DFT results

Formula  Case  Functional  Remark  Result
otherwise H-covered Si(001)-(2×1) with SB steps (rebonded)  reaction SiH3CH3(g) → SiH2CH3* + H* (dissociative adsorption) at two neighbouring rebonded atoms at a step's foot (bare Si and bare Si), surface supercell of 4.73 nm²  rev-vdW-DF2//r²SCAN+rVV10  r2SCAN+rVV10 missed its lab check on barriers; the saddle may be that of another motion  activation barrier from the adsorbed state 0.09 eV; TS energy vs. separated reactants -0.44 eV; activation energy for the back reaction 2.08 eV; Ea,overall (largest energy increase from any state to a later one) 0.09 eV
non-crystalline SiO₂ with free OH at an areal density of 1.4 nm⁻²  etch step (*O)3SiF + HF(g) → (*O)2SiF2 + *OH (HF breaking the Si-O back bond), reacting Si: initial d(Si-F) = 1.58 Å, d(Si-O) = 1.63, 1.63, 1.65 Å, 1.65 Å bond broken, 1.45 nm² supercell  HSE06-D3(BJ)//r²SCAN+rVV10  r2SCAN+rVV10 missed its lab check on barriers; one patch of a glass that a learned potential made; one site of one small amorphous model; other bonds change too; the surface is metastable, as it has a lower form  energy barrier from the adsorbed reactants to the transition state 1.36 eV; ETS (relative to separated reactants) 0.79 eV; energy barrier for the reverse reaction 2.84 eV